Simulation summary

formula; symmetry; case; method; remark; result
MgZnC2N4; R-3m; 1 + 1 superlattice; PBEsol; -; "directionally averaged hole effective mass (harmonic mean) 1.278 m0; Hill shear modulus 28.00 GPa; modulus of elasticity (Hill average) 77.59 GPa; elastic constant C11 151.4 GPa; elastic constant C12 59.34 GPa; elastic constant C13 73.67 GPa"
Sr3NF3; Pm-3m; -; LDA; -; "directionally averaged hole effective mass (harmonic mean) 0.494 m0; Hill shear modulus 45.12 GPa; modulus of elasticity (Hill average) 112.3 GPa; elastic constant C11 164.0 GPa; elastic constant C12 27.79 GPa"
AgZnAsO4; I-4; -; TASK; doubtful; directionally averaged hole effective mass (harmonic mean) 2.319 m0
CsIn3Br4; Cmmm; -; r²SCAN+SOC; doubtful; directionally averaged hole effective mass (harmonic mean) 0.367 m0
InAl2AsP2; P3m1; -; MS2; -; directionally averaged hole effective mass (harmonic mean) 0.302 m0
K2TiBr4Cl2; I4/mmm; -; r²SCAN; doubtful; directionally averaged hole effective mass (harmonic mean) 1.084 m0
LuScCu2O2S2; P4mm; -; r²SCAN; -; directionally averaged hole effective mass (harmonic mean) 0.845 m0
LaGaF6; R-3; -; PBEsol; doubtful; directionally averaged hole effective mass (harmonic mean) 7.564 m0